Mg2SSe [P4/mmm] by DFT-r2SCAN -> ΔE vs. Pmmn order 10.45 meV per atom